First-principles data

| Crystal | Space group | Theory | Energy of formation [eV per atom] |
|---|---|---|---|
| Hf2N4NbSc | P2/m, no. 10 | r2SCAN | -1.82 |